Simulation summary

Within r2SCAN+rVV10, a bilayer of H-WSeTe (Te-W-Se from the bottom) on H-WSeTe (Se-W-Te from the bottom) with its upper layer shifted 5/12 of the cell's long diagonal from AbA AcA stacking (sites lettered from the bottom, anions in capitals, AbA BaB is at 1/3) (remark: not checked against measurements) is found to have a stacking energy relative to AbA BaB of 15.32 meV per unit cell and a d_int (distance between the layers' facing atomic planes) of 3.680 Å. a bilayer of H-MoSeTe (Se-Mo-Te from the bottom) in AbA CbC stacking (stacking listed bottom to top, anions in uppercase) was studied in rev-vdW-DF2 (remark: not checked against measurements; sensitive to the choice of valence shells), where its stacking energy relative to AbA BaB equals 31.61 meV per unit cell and its d_int (distance between the layers' facing atomic planes) equals 3.396 Å. a bilayer of H-WSTe (Te-W-S from the bottom) on H-WSTe (S-W-Te from the bottom) with its upper layer shifted 7/12 of the cell's long diagonal from AbA AcA stacking (sites lettered from the bottom, anions in capitals, AbA BaB is at 1/3) was studied in r2SCAN+rVV10 (remark: not checked against measurements), where its stacking energy relative to AbA BaB equals 43.12 meV per unit cell and its d_int (distance between the layers' facing atomic planes) equals 3.908 Å.